With PBE, we obtain for CeS2Sc (R-3m, no. 166) a shear modulus G of 46 GPa and a Young's modulus (Y) of 117 GPa.